Simulation summary

crystal  symmetry  system  functional  mean IS (vs. CaSnO₃ or SnO₂) [mm/s]
Li2PaSn3Se6  C2/m  119Sn Mössbauer spectrum  r2SCAN+rVV10  3.93